Computed values

C11H8N4 in P21/m
functional: r2SCAN+rVV10
mean Bader charge (C): 0.42 e
mean Bader charge (H): 0.07 e
mean Bader charge (N): -1.30 e

Ba7Ge6 in Pnma
functional: DFT (r2SCAN)
mean Bader charge (Ba): 1.16 e
mean Bader charge (Ge): -1.35 e

Ca2Pd4Si3 in Cmce
functional: DFT (r2SCAN)
mean Bader charge (Ca): 1.38 e
mean Bader charge (Pd): -0.80 e
mean Bader charge (Si): 0.16 e

HgRbSiTe3 in C2/m
functional: r2SCAN+rVV10
mean Bader charge (Rb): 0.81 e
mean Bader charge (Hg): 0.13 e
mean Bader charge (Si): 0.74 e
mean Bader charge (Te): -0.56 e

ScSe3Y in C2/m
functional: r2SCAN+rVV10
mean Bader charge (Y): 1.94 e
mean Bader charge (Sc): 1.81 e
mean Bader charge (Se): -1.25 e

GeHfRh in P-62m
functional: DFT (r2SCAN)
mean Bader charge (Hf): 1.67 e
mean Bader charge (Rh): -0.94 e
mean Bader charge (Ge): -0.73 e

C14H11NO4S in P-1
functional: r2SCAN+rVV10
mean Bader charge (C): 0.18 e
mean Bader charge (H): 0.08 e
mean Bader charge (O): -1.27 e
mean Bader charge (N): -1.42 e
mean Bader charge (S): 3.13 e

Br6PuRb2Sr in P2_1/c
functional: r2SCAN+U
mean Bader charge (Rb): 0.86 e
mean Bader charge (Sr): 1.59 e
mean Bader charge (Pu): 1.51 e
mean Bader charge (Br): -0.81 e

BaCu2O10PtSr2Y2 in Cm
functional: r2SCAN+U
mean Bader charge (Ba): 1.57 e
mean Bader charge (Sr): 1.63 e
mean Bader charge (Y): 2.20 e
mean Bader charge (Cu): 1.06 e
mean Bader charge (Pt): 1.44 e
mean Bader charge (O): -1.28 e

Br2FrTl in R-3m
functional: r2SCAN+rVV10
mean Bader charge (Fr): 0.84 e
mean Bader charge (Tl): 0.68 e
mean Bader charge (Br): -0.76 e

AlLaO3 in Imma
functional: DFT (r2SCAN)
mean Bader charge (La): 2.15 e
mean Bader charge (Al): 2.59 e
mean Bader charge (O): -1.58 e

S6SnV3 in P6_3/mcm
functional: DFT (r2SCAN)
mean Bader charge (Sn): 1.19 e
mean Bader charge (V): 1.46 e
mean Bader charge (S): -0.93 e

Au3InSn3 in R-3
functional: DFT (r2SCAN)
mean Bader charge (Au): -0.88 e
mean Bader charge (In): 0.66 e
mean Bader charge (Sn): 0.66 e

CsO2 in C2/m
functional: DFT (r2SCAN)
mean Bader charge (Cs): 0.89 e
mean Bader charge (O): -0.44 e

Sr2SnAs2 in P4/mbm
functional: r2SCAN+rVV10
mean Bader charge (Sr): 1.38 e
mean Bader charge (Sn): -0.41 e
mean Bader charge (As): -1.17 e

ZrTiPt in Amm2
functional: DFT (r2SCAN)
mean Bader charge (Zr): 1.27 e
mean Bader charge (Ti): 0.57 e
mean Bader charge (Pt): -1.84 e

LaNi2SbSn in P4/nmm
functional: DFT (r2SCAN)
mean Bader charge (La): 1.53 e
mean Bader charge (Ni): -0.51 e
mean Bader charge (Sn): -0.28 e
mean Bader charge (Sb): -0.22 e

BiHO6Se2 in Cmc2_1
functional: r2SCAN+rVV10
mean Bader charge (Bi): 2.05 e
mean Bader charge (H): 0.58 e
mean Bader charge (Se): 2.11 e
mean Bader charge (O): -1.14 e

C7H5IO in P2_12_12_1
functional: r2SCAN+rVV10
mean Bader charge (C): 0.09 e
mean Bader charge (H): 0.07 e
mean Bader charge (O): -1.19 e
mean Bader charge (I): 0.17 e

CaGaMnO5Sr in C2
functional: r2SCAN+U
mean Bader charge (Sr): 1.61 e
mean Bader charge (Ca): 1.60 e
mean Bader charge (Mn): 1.82 e
mean Bader charge (Ga): 1.86 e
mean Bader charge (O): -1.37 e

FeSi2Tb2 in C2/m
functional: DFT (r2SCAN)
mean Bader charge (Tb): 1.41 e
mean Bader charge (Fe): -0.31 e
mean Bader charge (Si): -1.26 e

Br6In2NaSc in R3
functional: r2SCAN+rVV10
mean Bader charge (Na): 0.87 e
mean Bader charge (Sc): 1.92 e
mean Bader charge (In): 0.77 e
mean Bader charge (Br): -0.72 e

Ge2Mn3V2 in R3m
functional: DFT (r2SCAN)
mean Bader charge (V): 0.75 e
mean Bader charge (Mn): 0.11 e
mean Bader charge (Ge): -0.92 e

ZnMnGe2O6 in P21/c
functional: r2SCAN+U
mean Bader charge (Zn): 1.38 e
mean Bader charge (Mn): 1.58 e
mean Bader charge (Ge): 2.48 e
mean Bader charge (O): -1.32 e